SrCdO2 [I4_1/amd, tetragonal] by Boltzmann transport at a constant relaxation time (r²SCAN's bands fitted to HSE06's, with spin-orbit coupling) → thermoelectric power factor (PF) anisotropy ratio, best/worst axis, with electron doping optimized for the best axis (T = 600 K) 1.4, p-type power factor anisotropy at 600 K (best-axis peak over worst-axis value at the same doping) 1.7, complexity factor N_v*K* for p-type doping of 10²¹ carriers/cm³ at 600 K 10.3